First-principles data

Formula  Space group  Theory  Softest optical mode frequency at q = 0 (negative if unstable) [1/cm]
CuInSn  P4/nmm  BEEF-vdW  54.25